{"compound": "baddeleyite-type hafnium dioxide", "system": "Sn_Hf-Sr_Hf, in the q = -2 charge state", "method": "r2SCAN", "remark": "such values missed their lab check, which had only other elements", "initial-state shift in Hf 4f core-electron binding energy (ΔCEBE) from its perfect-crystal value, for a single atom 2.9 Å from the defect center [eV]": -0.73, "initial-state shift in Hf 4f core-electron binding energy (ΔCEBE) from its perfect-crystal value, for a single atom 3.1 Å from the defect center [eV]": -0.44}
{"compound": "bare Ru(0001) surface", "system": "band of the skeletal bend at CH bonded to two C and Ru (the 3rd highest in wavenumber of 3 such; 3 modes per cell) at the reacting site after the step RuCp2 → Ru(C5H5)* + C5H5*, supercell cross-section 1.0 nm²", "method": "PBEsol", "remark": "not checked against measurements; the product may have lower forms", "integrated IR absorption intensity per cell, polarised along the surface normal [km/mol]": 0.1}
{"compound": "surface reaction CH3N(CH3)CH2CH2N(CH2)CH2_ads → CH3N(CH3)CH2CH2NCH2_ads + CH2_ads at the Co/Si-terminated (110) surface of CoSi2", "method": "optB88-vdW//rev-vdW-DF2", "remark": "not checked against measurements", "ΔrE for separately adsorbed species [eV]": -1.10}
{"compound": "amorphous Hf2Si2O5N2", "system": "reaction Si-O + HCl → Si-Cl + H-O of one molecule with one Si-O bond, at one 1.61 Å bond picked for a low transition state, with the attacked Si bonded to 3 O and 1 N, and the leaving O to 2 Si at an angle of 176° to the bond", "method": "r2SCAN+rVV10", "remark": "a learned potential made the glass; the attacked bond doesn't fully break", "zero-point energy correction to the reaction energy (relative to the free gas and the empty glass) [eV]": 0.11}
{"compound": "α-aluminium oxide", "system": "Ge_Al-Ge_Al, charge -1, spin 1/2, about C1 symmetry, nucleus: O with 3 Al at 1.81 to 1.97 Å and 1 Ge at 1.97 Å, 1.97 Å from the atom with the most spin", "method": "HSE06", "remark": "this charge is never the stable one", "¹⁷O A-tensor eigenvalue of smallest magnitude [MHz]": -93.2, "intermediate-magnitude principal value of the ¹⁷O hyperfine tensor [MHz]": -93.5, "largest-magnitude principal value of the ¹⁷O hyperfine tensor [MHz]": -148, "core-polarization contribution to the ¹⁷O isotropic hyperfine coupling constant [MHz]": 13.4}
{"compound": "amorphous Ga-Zn-O with Ga:Zn = 5:1", "system": "O atom (neighbours Ga at 1.86 Å (which has 4 O), Ga at 1.87 Å (4 O), Zn at 1.97 Å (4 O); 2.23 Å from the defect) at an O vacancy (charge +2; the missing O was bonded to 2 Ga and 1 Zn; nearest metals Ga at 2.0 Å, Zn at 2.4 Å, Ga at 2.9 Å, Ga at 3.0 Å and Ga at 3.1 Å)", "method": "r2SCAN with a full core hole", "remark": "such values missed their lab check; a learned potential made the glass; includes a lasting rearrangement of the glass", "O K-edge XANES onset shift (same atom, with defect minus without) [eV]": 0.31, "change in oxygen K-edge X-ray absorption centroid energy from that of the same atom without the defect [eV]": -0.05}
{"compound": "Ge(111), with one Cl on each top Ge atom, after adsorbing 7.2 O per nm²", "system": "1.25 nm² cell", "method": "HSE06//r2SCAN+rVV10", "remark": "a rebuilt layer, which a real surface needn't reach; r2SCAN+rVV10 missed its lab check on level shifts", "vacuum potential energy step change from the unmodified surface, relative to the deep-slab potential [eV]": 0.14}
{"compound": "oxidation of the Si–Sn bond in the SiGeSn cluster model SiH3-SnH3 by HO2⁻ in water", "system": "3 more waters included explicitly, 1 mol dm⁻³ etchant, oxidation proceeds stepwise", "method": "PBE0-D3(BJ)/SMD//B3LYP-D4", "remark": "this method missed its lab check; no saddle was found, so a constrained structure stands in for it; in ωB97M-V/SMD it lies below a neighboring minimum, so is no barrier from that side", "Gibbs free energy of TS2 (Si–Sn bond cleavage) relative to the separated reactants at 25 °C [kJ/mol]": 20.4}
{"compound": "α-cristobalite SiO2(101) with a single-silanol density of 4.9 nm⁻²", "system": "reaction O-H* + Si(OEt)4 + MeNH2 → O-Si(OEt)3* + EtOH + MeNH2 (first ligand exchange), slab area 1.63 nm² per cell", "method": "HSE06-D3(BJ)//r2SCAN+rVV10", "remark": "not checked against measurements", "E_ads of both molecules co-adsorbed before reaction, negative when bound [eV]": -2.17, "reaction energy with reactants and products at infinite separation [eV]": -0.90, "energy of reaction ΔEr at the most favourable site studied (reactants and products both separated) [eV]": -1.19, "energy of the adsorbed products relative to the separated reactants, prior to desorption [eV]": -2.50, "product desorption energy, both gaseous products [eV]": 1.61}
{"compound": "Si(OEt)4 adsorbed on bare GaAs(110)", "system": "not dissociated, surface concentration 0.74E14 cm-2", "method": "r2SCAN+rVV10", "net atoms-in-molecules (Bader) charge on the adsorbate [e]": -0.04, "vacuum level shift ΔE_vac due to adsorption [eV]": -1.34}
{"compound": "h-boron nitride", "space_group": "P63/mmc, No. 194", "system": "B_N-Mg_B, at the measured lattice, charge -1, atom: Mg with 3 N at 1.93 to 2.24 Å and 1 B at 2.31 Å, part of the defect", "method": "r2SCAN ΔSCF", "remark": "such values missed their lab check, which had only other elements; the frozen core may make Mg's shifts 10 to 20% too large", "Mg 2p initial-state CLS vs. Mg_B (q = -1) [eV]": 1.71}
{"compound": "C2H4 adsorbed on fluorinated anatase TiO2(101), with 5.2 terminal F and 5.2 bridging F per nm²", "system": "coverage 0.86 per nm², intact", "method": "HSE06-D3//r2SCAN+rVV10", "remark": "not checked against measurements", "ΔE_ads (negative means binding) [eV]": -0.27}
{"compound": "GeSe2 (amorphous)", "system": "reaction Se-Se + CH3OH → Se-OCH3 + H-Se of one molecule with one Se-Se bond, d(Se–Se) = 2.34 Å for a single typical bond, attacked Se: 1 Se, 1 Ge, leaving Se: 1 Se, 1 Ge, 98° to the bond", "method": "r2SCAN+rVV10", "remark": "this method missed its lab check on reaction energies; a learned potential made the glass; counted from a lower form of the glass", "reaction energy relative to the gas-phase molecule and the pristine glass (negative = exothermic) [eV]": 1.00}
{"compound": "zinc-blende ZnS", "space_group": "F-43m", "system": "S on Zn's site, charge +1, Cs but nearly C2v symmetry, local vibrational mode: the 2nd highest of 3, an asymmetric S-S-S stretch", "method": "HSE06 at r2SCAN's lattice", "remark": "may lie within the host's longitudinal optical band", "harmonic wavenumber for a supercell of 64 lattice sites with single-k-point sampling [cm^-1]": 414}
{"compound": "OsAl", "space_group": "Pm-3m, No. 221", "system": "point defect Ca_Al", "method": "optB86b-vdW on r2SCAN geometries", "remark": "not checked against measurements", "defect formation energy of dissolved Ca, chemical potentials fixed by bulk Ca and bulk Al [eV]": 3.35}
{"compound": "the gas-phase protolysis Al(CH3)2Cl + PH3 → Al(CH3)(PH2)Cl + CH4", "method": "r2SCAN-D4//ωB97X-D3(BJ)", "remark": "the same calculation in ωB97M-V missed its lab check on activation energies", "enthalpy of the singlet transition state relative to the separated reactants at 298 K [kJ/mol]": 67.7}